| Crystal | Space group | System | Functional | Isotropic surface stress f (tensile positive) [N/m] |
|---|---|---|---|---|
| CaWO4 | I41/a | (001) surface, ending in 2 O over CaW | r2SCAN meta-GGA | 1.2 |
| bcc Ta (211) surface | - | top layer half a layer of Ta, then Ta | r2SCAN meta-GGA | 2.6 |
| MnFeSi | P-62m | (10-10) surface, ending in Mn over Si | r2SCAN meta-GGA | 1.1 |
| type-I clathrate Si (211) surface | Pm-3n, no. 223 | top layer half a layer of Si, then Si, Si, 3 Si and 2 Si | r2SCAN meta-GGA | 0.6 |
| BiGd2O2 (103) surface | I4/mmm, no. 139 | top layer O, then Gd2Bi | r2SCAN meta-GGA | 1.5 |
| Li3Cs2I5 (31-1) surface | C2/m, no. 12 | top layer Li, then Cs | r2SCAN+rVV10 | 0.0 |
| ZnSrSi (10-12) surface | P6_3/mmc, no. 194 | top layer ZnSi, then 2 Sr | r2SCAN meta-GGA | 0.2 |
| Zn2Lu (101) surface | Imma, no. 74 | top layer 2 Zn, then Lu | r2SCAN meta-GGA | 1.1 |
| Pd3Ga7 | Im-3m | (100) surface, ending in half a plane of Ga over PdGa4 | r2SCAN meta-GGA | 0.2 |
| Zn3Ni2Ca4 (001) surface | C2/m, no. 12 | top layer Ca, then Zn | r2SCAN meta-GGA | -0.2 |
| MgB (10-11) surface | R-3m, no. 166 | top layer Mg, then B | r2SCAN meta-GGA | 0.8 |
| CuYSi (10-12) surface | P6_3/mmc, no. 194 | top layer CuSi, then 2 Y | r2SCAN meta-GGA | 1.5 |
| Mg2BaO3 (011) surface | Immm, no. 71 | top layer half a layer of Ba, then O | r2SCAN meta-GGA | 1.6 |
| Sn2La4O (103) surface | I4/mmm, no. 139 | top layer half a layer of La, then La and Sn | r2SCAN meta-GGA | 0.6 |
| In7Pt3 (111) surface | Im-3m, no. 229 | top layer In, then Pt3In3 | r2SCAN meta-GGA | 0.1 |
| SnRuSc (001) surface | I4/mmm, no. 139 | top layer ScSn, then 2 Ru | r2SCAN meta-GGA | 0.5 |
| Ti5HfC5 (001) surface | C2/m, no. 12 | top layer half a layer of Ti, then TiC | r2SCAN meta-GGA | 0.5 |
| HfBa2Te2S2 (210) surface | I4/mmm, no. 139 | top layer HfBa2Te2S2, then HfBa2Te2S2 | r2SCAN+rVV10 | 0.4 |
| Cu2C3S3 | P-1 | (100) surface, ending in half a plane of Cu over S | r2SCAN meta-GGA | 0.4 |
| SmTe2 (100) surface | P4/nmm, no. 129 | top layer half a layer of SmTe2, then SmTe2 | r2SCAN+rVV10 | 0.7 |
| Au3F8 | P21/c | (100) surface, ending in F over F, F and Au | r2SCAN+rVV10 | 0.2 |
| ThP7 (010) surface | P2_12_12_1, no. 19 | top layer half a layer of P, then P | r2SCAN meta-GGA | 1.1 |
| GaCo4Y4 (010) surface | C2/m, no. 12 | top layer GaCo4Y4, then GaCo4Y4 | r2SCAN meta-GGA | 1.1 |
| wurtzite CdTe (10-10) surface | P6_3mc, no. 186 | top layer CdTe, then CdTe | r2SCAN+rVV10 | 0.2 |